DFT results

GaN, titanium interstitial defect, charge +1, spin 3/2, about C3v symmetry, nucleus: Ga with 4 N at 1.94 to 1.95 Å, 5.63 Å from the atom with the most spin, mean of 3 alike | r2SCAN on HSE06 geometries (remark: the ground state is unsure; the isotropic part lacks core polarization; in a test radical the isotropic part was over 25% off the all-electron value) | gallium-69 contact hyperfine constant: 7.95 MHz | b(⁶⁹Ga) (axial hf term, A∥ = a + 2b): 0.15 MHz